{"compound": "clean (010) surface of β-Ga2O3", "system": "Cl atom (bonded to 2 Ga of the surface) of reacted HfCl4 (split into Cl3Hf (on Ga and O) and Cl (on Ga)), coverage 0.73 per nm²", "method": "r2SCAN ΔSCF on r2SCAN+rVV10 geometries", "remark": "not checked against measurements; the surface is metastable, as it has a lower form; other products may be lower", "Cl 2p3/2 binding energy shift relative to Cl bonded to Hf in gas-phase HfCl4 [eV]": -0.48, "initial-state contribution to the Cl 2p3/2 core-level shift relative to Cl bonded to Hf in gas-phase HfCl4 [eV]": 0.88, "core-hole screening part of the Cl 2p3/2 CLS relative to Cl bonded to Hf in an isolated HfCl4 molecule [eV]": -1.36}
{"compound": "clean monoclinic HfO2(001) slab", "system": "Cl atom (bonded to Hf, and to Hf of the surface; one of 2 alike) of intact adsorbed HfCl4, coverage 0.95 per nm²", "method": "HSE06 ΔSCF on r2SCAN+rVV10 geometries", "remark": "not checked against measurements; the surface is metastable, as it has a lower form; partly dissociated, with a bond stretched by over 18%; a bond of the surface opens", "Cl 2p3/2 binding energy shift relative to Cl bonded to Hf in gas-phase HfCl4 [eV]": -1.94}
{"compound": "bare, unpassivated (100) TiN", "system": "Cl atom (in Cl4W; bonded to W, and to Ti of the surface; one of 4 alike) of reacted WCl6 (split into Cl4W (on N and Ti) and 2 × Cl (on Ti)), coverage 0.86 per nm²", "method": "PBEsol ΔSCF on r2SCAN+rVV10 geometries", "remark": "not checked against measurements; other products may be lower", "Cl 2p3/2 BE shift (after adding the work function of the surface without adsorbates, reference: Cl attached to W in WCl6 vapor) [eV]": -3.63}
{"compound": "uncovered (110) face of tantalum", "system": "Cl atom (bonded to 3 Ta of the surface; one of 2 alike) of reacted Cl2 (split into 2 × Cl (on Ta)), coverage 0.81 per nm²", "method": "RPBE ΔSCF on r2SCAN+rVV10 geometries", "remark": "not checked against measurements; other products may be lower", "Cl 2p3/2 XPS BE shift (ref. Cl bonded to Cl in Cl2 gas, adsorbate-free surface WF added) [eV]": -3.44}
{"compound": "pristine (001) facet of C54-type TiSi2", "system": "Cl atom (in Cl2MoO; bonded to Mo, and to Ti of the surface; Cl-Mo 2.44 Å, Cl-surface Ti 2.58 Å) of reacted MoOCl4 (split into Cl2Mo (on Si and Ti), O (on Si and Ti) and 2 × Cl (on Ti)), coverage 0.64 per nm²", "method": "r2SCAN ΔSCF on r2SCAN+rVV10 geometries", "remark": "not checked against measurements; the thin slab distorts; the surface is metastable, as it has a lower form; other products may be lower", "Cl 2p3/2 BE shift (after adding the work function of the surface without adsorbates, reference: Cl attached to Mo in MoOCl4 vapor) [eV]": -3.73, "Cl 2p3/2 BE shift, initial-state part (adsorbate-free surface WF added, reference: Cl bonded to Mo in gas-phase MoOCl4) [eV]": -1.57, "Cl 2p3/2 BE shift due to final-state effects, referenced to Cl bound to Mo in MoOCl4 vapor (WF of the adsorbate-free surface added to the BE) [eV]": -2.16}
{"compound": "Ir(111) surface with a 1/4 ML (2×2) oxygen overlayer in fcc hollow sites", "system": "Cl atom (bonded to 3 Ir of the surface) of reacted SOCl2 (split into ClOS (on Ir and O) and Cl (on Ir)), coverage 0.98 per nm²", "method": "RPBE ΔSCF on r2SCAN+rVV10 geometries", "remark": "not checked against measurements; other products may be lower", "Cl 2p3/2 BE shift (after adding the work function of the surface without adsorbates, reference: Cl attached to S in SOCl2 vapor) [eV]": -2.36}
{"compound": "clean (100) surface of germanium with p(2×2) ordering of buckled dimers", "system": "Cl atom (bonded to Ge of the surface) of reacted Si2Cl6 (split into Cl5Si2 (on Ge) and Cl (on Ge)), coverage 0.78 per nm²", "method": "HSE06 ΔSCF on r2SCAN+rVV10 geometries", "remark": "not checked against measurements; other products may be lower", "Cl 2p3/2 binding energy shift relative to Cl bonded to Si in gas-phase Si2Cl6 [eV]": -3.41}
{"compound": "bare β-Si3N4(0001)", "system": "Cl atom (bonded to Si of the surface; one of 2 alike) of reacted Cl2 (split into 2 × Cl (on Si)), coverage 0.67 per nm²", "method": "r2SCAN ΔSCF on r2SCAN+rVV10 geometries", "remark": "not checked against measurements; the surface is metastable, as it has a lower form; other products may be lower", "Cl 2p3/2 core-electron binding energy shift (ΔCEBE) relative to Cl bound to Cl in an isolated Cl2 molecule [eV]": -3.33, "Cl 2p3/2 BE shift due to initial-state effects (reference: Cl attached to one Cl in an isolated Cl2 molecule) [eV]": -1.43, "ΔBE_final-state(Cl 2p3/2) relative to Cl bonded to Cl in Cl2(g) [eV]": -1.90}
{"compound": "bare, unpassivated (10-10) AlN", "system": "Cl atom (in Cl3Ti; bonded to Ti, and to Al of the surface; Cl-Ti 2.55 Å, Cl-surface Al 2.26 Å) of the adsorbed product of the step TiCl4 → TiCl3* + Cl*, coverage 1.08 per nm²", "method": "HSE06 ΔSCF on r2SCAN+rVV10 geometries", "remark": "not checked against measurements; the product may have lower forms", "Cl 2p3/2 binding energy shift relative to Cl bonded to Ti in gas-phase TiCl4 [eV]": -1.97}
{"compound": "uncovered (111) face of copper", "system": "Cl atom (bonded to 3 Cu of the surface) of the adsorbed product of the step AlCl3 → AlCl2* + Cl*, coverage 1.14 per nm²", "method": "PBEsol ΔSCF on r2SCAN+rVV10 geometries", "remark": "not checked against measurements; the product may have lower forms", "Cl 2p3/2 BE shift (after adding the work function of the surface without adsorbates, reference: Cl attached to Al in AlCl3 vapor) [eV]": -3.14}
{"compound": "clean α-Al2O3(0001)", "system": "Cl atom (bonded to Nb; Cl-Nb 2.37 Å) of intact adsorbed NbCl5, coverage 0.73 per nm²", "method": "HSE06 ΔSCF on r2SCAN+rVV10 geometries", "remark": "not checked against measurements; at best metastable, as a reacted form is lower; less sure, as electrons probably drifted into a level that the hole pulls down", "Cl 2p3/2 chemical shift referenced to gas-phase NbCl5, mean of 5 Cl bonded to Nb [eV]": -2.46}
{"compound": "pristine (110) facet of rutile-type TiO2", "system": "Cl atom (in Cl3Si; bonded to Si, and to Ti of the surface; Cl-Si 2.18 Å, Cl-surface Ti 2.66 Å) of the adsorbed product of the step Si2Cl6 → SiCl3* + SiCl3* (SiCl3 = trichlorosilyl), coverage 0.87 per nm²", "method": "PBEsol ΔSCF on r2SCAN+rVV10 geometries", "remark": "not checked against measurements; the product may have lower forms", "Cl 2p3/2 binding energy shift relative to Cl bonded to Si in gas-phase Si2Cl6 [eV]": -1.78}
{"compound": "bare Al(111)", "system": "Cl atom (bonded to Al of the surface) of the adsorbed product of the step TiCl4 → TiCl3* + Cl*, coverage 0.91 per nm²", "method": "r2SCAN ΔSCF on r2SCAN+rVV10 geometries", "remark": "not checked against measurements; the product may have lower forms", "Cl 2p3/2 BE shift (after adding the work function of the surface without adsorbates, reference: Cl attached to Ti in TiCl4 vapor) [eV]": -3.84, "Cl 2p3/2 BE shift, initial-state part (adsorbate-free surface WF added, reference: Cl bonded to Ti in gas-phase TiCl4) [eV]": -1.77, "Cl 2p3/2 BE shift due to final-state effects, referenced to Cl bound to Ti in TiCl4 vapor (WF of the adsorbate-free surface added to the BE) [eV]": -2.07}
{"compound": "hydroxylated m-ZrO2(-111) at a bridging OH coverage of 4.5 nm⁻²", "system": "Cl atom (bonded to Si, and to Zr of the surface; one of 2 alike) of intact adsorbed SiHCl3, coverage 0.75 per nm²", "method": "PBEsol ΔSCF on r2SCAN+rVV10 geometries", "remark": "not checked against measurements; at best metastable, as a reacted form is lower; a bond of the surface opens", "Cl 2p3/2 binding energy shift relative to Cl bonded to Si in gas-phase SiHCl3 [eV]": -3.28}
{"compound": "low-cristobalite SiO2 (101) facet terminated by single silanols at 4.9/nm²", "system": "Cl atom (in Cl3H2NTa; bonded to Ta; accepting an H bond from O; one of 3 alike) of the adsorbed product of the step O-TaCl4* + NH3 → O-TaCl3(NH2)* + HCl (earlier: TaCl5 binds at O-H and loses Cl as HCl), coverage 0.61 per nm²", "method": "PBEsol ΔSCF on r2SCAN+rVV10 geometries", "remark": "not checked against measurements; the product may have lower forms", "Cl 2p3/2 chemical shift referenced to gas-phase TaCl5, mean of 5 Cl bonded to Ta [eV]": -1.36}
{"compound": "bare, unpassivated (111) Cu2O", "system": "Cl atom (in Cl4Si2; bonded to Si; one of 3 alike) of reacted Si2Cl6 (split into Cl4Si2 (on Cu and O) and 2 × Cl (on Cu)), coverage 0.81 per nm²", "method": "HSE06 ΔSCF on r2SCAN+rVV10 geometries", "remark": "not checked against measurements; another termination may be more stable; the surface is metastable, as it has a lower form; other products may be lower", "Cl 2p3/2 binding energy shift relative to Cl bonded to Si in gas-phase Si2Cl6 [eV]": -1.65}
{"compound": "p(2×2) asymmetric-dimer phase of clean Si0.5Ge0.5(100)", "system": "Cl atom (bonded to Si of the surface) of reacted BCl3 (split into BCl2 (on Ge) and Cl (on Si)), coverage 0.82 per nm²", "method": "HSE06 ΔSCF on r2SCAN+rVV10 geometries", "remark": "not checked against measurements; one random arrangement of the alloy; other products may be lower", "Cl 2p3/2 binding energy shift relative to Cl bonded to B in gas-phase BCl3 [eV]": -3.08}